When CSi3 [Pm] is calculated with LDA, the density of states within about 0.4 eV of the Fermi level is 0.179 states/eV per atom.
We ran PBEsol on a neutral Ti vacancy (site 1 of 7) in HfTi7Si8 [Pm] (32-atom cell) and found that its density of states within about 0.4 eV of the Fermi level is 0.471 states/eV per atom.
When Cl incorporated on the Se sublattice (next to 3 W) in Se4TaW [P-6m2] (+0.5% (0001) epitaxial strain, dopant fraction 1/16) is calculated with PBE, the density of states within about 0.4 eV of the Fermi level is 0.388 states/eV per atom.
We ran PBE+D3(BJ) on a neutral Cu interstitial in Cl8Nb3 [P-3m1] (44-site supercell) (remark: doubtful) and found that its density of states within about 0.4 eV of the Fermi level is 0.234 states/eV per atom.
We ran PBE+D3(BJ) on a neutral Mo vacancy (site 1 of 2) in NbMo3S8 [P-6m2] (36-atom cell) and found that its density of states within about 0.4 eV of the Fermi level is 0.409 states/eV per atom.
When PbGe11 [P3m1] is calculated with r2SCAN (remark: doubtful), the density of states within about 0.4 eV of the Fermi level is 0.084 states/eV per atom.
When B2 AlRu [Pm-3m] is calculated with PBE, the density of states within about 0.4 eV of the Fermi level is 0.729 states/eV per atom.
We ran PBEsol on Ag3Sb [Pmm2] (under -0.5% of biaxial strain in the (001) plane) and found that its density of states within about 0.4 eV of the Fermi level is 0.281 states/eV per atom.
When a neutral Rh vacancy in Al4NiRhRu2 [Pmm2] (32-site supercell) is calculated with r2SCAN, the density of states within about 0.4 eV of the Fermi level is 0.329 states/eV per atom.
When Sn incorporated on the Bi sublattice in Bi3La5 [P6_3/mcm] (8.33% Sn substitution) is calculated with PBE+D3(BJ), the density of states within about 0.4 eV of the Fermi level is 0.923 states/eV per atom.
We ran PBE on a neutral O interstitial in Al4C5Hf2 [R-3m] (33-site supercell) and found that its density of states within about 0.4 eV of the Fermi level is 0.142 states/eV per atom.
We ran PBE on Sn incorporated on the Ga sublattice (next to 1 As and 3 Sb) in AsGa3Sb2 [P3m1] (1 of 12 replaced) and found that its density of states within about 0.4 eV of the Fermi level is 0.127 states/eV per atom.
When a neutral Lu-on-Rh antisite in LaLuRh6B4 [P6/mmm] (36-atom cell) is calculated with r2SCAN, the density of states within about 0.4 eV of the Fermi level is 0.349 states/eV per atom.
We ran PBE on Cl incorporated on the F sublattice (6-fold site) in tetragonal perovskite AgCsF3 (4.17% Cl substitution) and found that its density of states within about 0.4 eV of the Fermi level is 0.235 states/eV per atom.
We ran PBE on a neutral As vacancy in CaFe2PAs [I4mm] (25-atom cell) (remark: doubtful) and found that its density of states within about 0.4 eV of the Fermi level is 0.698 states/eV per atom, its spin polarisation near the Fermi level is -10.58 %, its net spin moment of the cell is 4.307 μB and its largest spin moment on one atom is 1.691 μB.
When a neutral Sc vacancy in B1 SbSc (32-site supercell) is calculated with PBE, the density of states within about 0.4 eV of the Fermi level is 0.300 states/eV per atom.
When CdClI2Mg2P [P4/mmm] is calculated with LAK, the density of states within about 0.4 eV of the Fermi level is 0.060 states/eV per atom.
We ran PBEsol on a neutral Si-on-Ta antisite in TaTi3Si4 [Pmmm] (32-atom cell) and found that its density of states within about 0.4 eV of the Fermi level is 0.567 states/eV per atom.
We ran SCAN on a neutral Ga vacancy in Al2As2GaN [Imm2] (30-site supercell) and found that its density of states within about 0.4 eV of the Fermi level is 0.130 states/eV per atom.
When W incorporated on the Hf sublattice (site 2 of 3) in Hf5Zr [P-6m2] (1 of 20 replaced) is calculated with r2SCAN, the density of states within about 0.4 eV of the Fermi level is 0.888 states/eV per atom.
We ran r²SCAN+SOC on GaInPSb [P3m1] (+2% biaxial strain in the (0001) plane, indexed on the ordered cell) and found that its density of states within about 0.4 eV of the Fermi level is 0.128 states/eV per atom.
We ran rev-vdW-DF2 on As incorporated on the Se sublattice (site 3 of 6) in NbSSe3W [P3m1] (16.7% As substitution) and found that its density of states within about 0.4 eV of the Fermi level is 0.611 states/eV per atom.
When C2Cu2MgZr [P4/mmm] is calculated with PBE, the density of states within about 0.4 eV of the Fermi level is 0.484 states/eV per atom.
We ran PBEsol on Zr incorporated on the Hf sublattice (next to 3 C and 3 N) in CHf2N [R-3m] (6.25% Zr substitution) and found that its density of states within about 0.4 eV of the Fermi level is 0.237 states/eV per atom.
When RuSi [R-3m] is calculated with LAK, the density of states within about 0.4 eV of the Fermi level is 0.124 states/eV per atom.
When N incorporated on the C sublattice in CGeSi2 [P6_3mc] (1 of 8 replaced) is calculated with PBE+D3, the density of states within about 0.4 eV of the Fermi level is 0.198 states/eV per atom.
We ran r2SCAN on Ga substituting for Sn in PtAuSn2 [P-3m1] (1 in 18) and found that its density of states within about 0.4 eV of the Fermi level is 0.390 states/eV per atom.
We ran LDA on InGaBi2 [P-4m2] and found that its density of states within about 0.4 eV of the Fermi level is 0.345 states/eV per atom.
When C2N3Nb2W3 [P3m1] is calculated with MS2, the density of states within about 0.4 eV of the Fermi level is 0.267 states/eV per atom.
We ran PBE on Sn incorporated on the Hf sublattice in GeHf2SiTe2 [P-4m2] (1 of 8 replaced) and found that its density of states within about 0.4 eV of the Fermi level is 0.270 states/eV per atom.
When O substituting for B in LaRh3B [Pm-3m] (14.3% O) is calculated with PBEsol (remark: doubtful), the density of states within about 0.4 eV of the Fermi level is 0.598 states/eV per atom.
We ran PBE on Ni incorporated on the Pd sublattice in FePd [R-3m] (25% Ni substitution) and found that its density of states within about 0.4 eV of the Fermi level is 0.944 states/eV per atom, its spin polarisation near the Fermi level is -62.98 %, its net spin moment of the cell is 12.78 μB and its largest spin moment on one atom is 2.806 μB.